First-principles data

We ran DFT-r2SCAN on the Zr2CO(01-12) surface in R3m (top layer Zr, then C, Zr and O and, on the other side, top layer O, then Zr) and found that its mean surface energy is 1.84 J/m² and its mean tensile surface stress averaged over directions is -0.1 N/m.
When the Bi2Sb2S3(0001) surface in R-3m (top layer S, then Bi and, on the other side, top layer Sb, then Sb) is calculated with r²SCAN+rVV10, the mean surface energy is 0.18 J/m², the cleavage energy is 22.2 meV/Å² and the mean tensile surface stress averaged over directions is 0.6 N/m.
When the (101) surface of ZnIn4Ga in I422 (ending in half a plane of In over Ga and, on the other side, ending in half a plane of In over In and Zn) is calculated with DFT-r2SCAN, the mean surface energy is 0.45 J/m² and the mean tensile surface stress averaged over directions is 0.9 N/m.
We ran DFT-r2SCAN on the Nd3S4(211) surface in I-43d (top layer half a plane of S, then S and Nd) and found that its mean surface energy is 0.75 J/m² and its mean tensile surface stress averaged over directions is 0.9 N/m.
When the Sr2YbTaO6(001) surface in P2_1/c (top layer O, then 2 Sr and, on the other side, top layer 2 O, then YbTa) is calculated with DFT-r2SCAN, the mean surface energy is 1.22 J/m², the filled surface states above valence top is 0.21 eV and the mean tensile surface stress averaged over directions is 1.0 N/m.
When the alpha-CeIr2Si2(001) surface (top layer Ce, then Si and, on the other side, top layer Si, then 2 Ir) is calculated with DFT-r2SCAN, the mean surface energy is 1.51 J/m² and the mean tensile surface stress averaged over directions is 0.5 N/m.
We ran DFT-r2SCAN on the Ca2Cu3Si(001) surface in Cm (top layer Ca, then Cu and Cu and, on the other side, top layer Ca, then Cu and Si) and found that its mean surface energy is 0.70 J/m² and its mean tensile surface stress averaged over directions is 0.9 N/m.
We ran DFT-r2SCAN on the Y3ZrZn4(201) surface in P4/mmm (top layer Y, then Y, Zr and Y and, on the other side, top layer Zn, then Zn, Zn and Zn) and found that its mean surface energy is 1.50 J/m² and its mean tensile surface stress averaged over directions is 0.9 N/m.
We ran DFT-r2SCAN on the (10-11) surface of DyZn5 in P6/mmm (ending in Zn over Zn and DyZn2 and, on the other side, ending in Zn over DyZn2) and found that its mean surface energy is 1.41 J/m² and its mean tensile surface stress averaged over directions is 1.5 N/m.
We ran DFT-r2SCAN on the RuSbTe(010) surface in P2_1 (top layer Te, then Ru and, on the other side, top layer Sb, then Ru) and found that its mean surface energy is 1.06 J/m² and its mean tensile surface stress averaged over directions is 0.4 N/m.
When the (20-1) surface of Ca3Zn4In2 in C2/m (ending in half a plane of Ca over Zn) is calculated with DFT-r2SCAN, the mean surface energy is 0.92 J/m² and the mean tensile surface stress averaged over directions is 0.5 N/m.
When the Ti6Ni7Al16(110) surface in Fm-3m (top layer Ti2Al2, then 2 Al and, on the other side, top layer Ti2Ni3Al8, then Ti2Al2) is calculated with DFT-r2SCAN, the mean surface energy is 1.93 J/m² and the mean tensile surface stress averaged over directions is 2.4 N/m.
We ran DFT-r2SCAN on the ScAuGe(0001) surface in P6_3mc (top layer half a plane of Sc, then Au and, on the other side, top layer half a plane of Sc, then Ge) and found that its mean surface energy is 1.44 J/m² and its mean tensile surface stress averaged over directions is 0.4 N/m.
We ran DFT-r2SCAN on the Sc4MgPd5(001) surface in P4/mmm (top layer Mg, then Pd and, on the other side, top layer Pd, then Sc) and found that its mean surface energy is 1.31 J/m² and its mean tensile surface stress averaged over directions is 0.8 N/m.
When the Co2AlSi(111) surface in Fm-3m (top layer Al, then Co and, on the other side, top layer Co, then Si) is calculated with DFT-r2SCAN, the mean surface energy is 2.41 J/m² and the mean tensile surface stress averaged over directions is 4.1 N/m.
When the MnAu2(101) surface in I4/mmm (top layer Mn, then Au and, on the other side, top layer Au, then Au) is calculated with DFT-r2SCAN, the mean surface energy is 1.35 J/m² and the mean tensile surface stress averaged over directions is 1.0 N/m.
When the Ni3GeS4(111) surface in C2 (top layer S, then 3 S and, on the other side, top layer 2 Ni, then Ge) is calculated with DFT-r2SCAN, the mean surface energy is 0.48 J/m² and the mean tensile surface stress averaged over directions is 0.4 N/m.
When the La2Ni4SnSb3(001) surface in P-4m2 (top layer La, then Sb and, on the other side, top layer Ni, then SnSb) is calculated with DFT-r2SCAN, the mean surface energy is 1.18 J/m² and the mean tensile surface stress averaged over directions is -0.2 N/m.
We ran DFT-r2SCAN on the ZrCoIrIn(111) surface in F-43m (top layer half a plane of Co, then In and, on the other side, top layer half a plane of Co, then Zr) and found that its mean surface energy is 1.99 J/m² and its mean tensile surface stress averaged over directions is 2.1 N/m.
When the CdZnGe2As4(001) surface in I-4 (top layer half a plane of CdGe, then 2 As) is calculated with DFT-r2SCAN, the mean surface energy is 0.81 J/m² and the mean tensile surface stress averaged over directions is 1.4 N/m.
When the (100) surface of Zr2Pd3Cu in P4mm (ending in ZrPdCu over ZrPd2 and, on the other side, ending in ZrPd2 over ZrPdCu) is calculated with DFT-r2SCAN, the mean surface energy is 2.15 J/m² and the mean tensile surface stress averaged over directions is 1.1 N/m.
We ran DFT-r2SCAN on the (100) surface of Mn3CoAl4 in P4/mmm (ending in Mn3Co over 4 Al and, on the other side, ending in 4 Al over Mn3Co) and found that its mean surface energy is 2.06 J/m² and its mean tensile surface stress averaged over directions is 1.4 N/m.
When the CrCoP(100) surface in Pnma (top layer half a plane of Cr, then Co and, on the other side, top layer half a plane of Cr, then Cr, Co and P) is calculated with DFT-r2SCAN, the mean surface energy is 2.01 J/m² and the mean tensile surface stress averaged over directions is 0.2 N/m.
When the (010) surface of ScB2C2 in Pbam (ending in half a plane of BC over Sc and, on the other side, ending in half a plane of BC over BC) is calculated with DFT-r2SCAN, the mean surface energy is 3.23 J/m² and the mean tensile surface stress averaged over directions is -0.4 N/m.